DFT results

We ran r2SCAN+U on Li5Co5Fe2Al2O14 (P2/m) and found that its crystallographic density D_x is 4.85 g cm⁻³ and its signed distance to the hull of all other phases (positive above) is 26 meV per atom.
We ran r2SCAN+U on NiIn3O6 (P-1) and found that its crystallographic density D_x is 6.91 g cm⁻³ and its signed distance to the hull of all other phases (positive above) is 51 meV per atom.
When Sn2Sb (R-3m, rhombohedral) is calculated with r2SCAN+rVV10, the crystallographic density D_x is 5.90 g cm⁻³, the signed distance to the hull of all other phases (positive above) is 30 meV per atom, the crystal binding energy relative to isolated atoms is 3.22 eV per atom and the DOS at the Fermi level is 0.09 per eV per atom.
When Pb5Ti6SnO18 (P4mm) is calculated with r2SCAN+rVV10, the crystallographic density D_x is 7.48 g cm⁻³, the signed distance to the hull of all other phases (positive above) is 22 meV per atom and the crystal binding energy relative to isolated atoms is 5.91 eV per atom.
When ZnCd2Cu3 (R-3m, rhombohedral) is calculated with r2SCAN+rVV10, the crystallographic density D_x is 9.21 g cm⁻³, the signed distance to the hull of all other phases (positive above) is -2 meV per atom, the crystal binding energy relative to isolated atoms is 2.85 eV per atom and the DOS at the Fermi level is 0.32 per eV per atom.
When ZnScO (R-3) is calculated with r²SCAN, the crystallographic density D_x is 4.99 g cm⁻³, the signed distance to the hull of all other phases (positive above) is 88 meV per atom, the crystal binding energy relative to isolated atoms is 4.99 eV per atom and the DOS at the Fermi level is 0.30 per eV per atom.
We ran r²SCAN on Ta3N2 (P6_3/mcm, hexagonal) and found that its crystallographic density D_x is 15.41 g cm⁻³, its signed distance to the hull of all other phases (positive above) is 104 meV per atom, its crystal binding energy relative to isolated atoms is 7.75 eV per atom and its DOS at the Fermi level is 0.50 per eV per atom.
When MoCu2O3 (P-1, triclinic) is calculated with r²SCAN, the crystallographic density D_x is 5.79 g cm⁻³, the signed distance to the hull of all other phases (positive above) is 42 meV per atom, the crystal binding energy relative to isolated atoms is 5.00 eV per atom and the DOS at the Fermi level is 0.15 per eV per atom.